MACE-MPA-0 (machine-learned potential) gives HfNb3Ta4Ge4 in Amm2 (remark: doubtful: the cell and its end members may not have kept one structure) a mixing energy relative to HfTaGe and NbTaGe in the I4/mmm structure of -5.295 meV atom⁻¹.